Simulation summary

Ge-substituted InP (F-43m, 3.7% Ge occupancy on the P site, 7.3×10²⁰ cm⁻³), periodically arranged neutral impurities, cell dimensions from r2SCAN+rVV10 for the undoped crystal, no spin-orbit interaction; r²SCAN (remark: not checked against measurements); Fermi level position below the valence band maximum: 0.190 eV; energy difference between the conduction band edge and the Fermi level (Ec − EF): 1.103 eV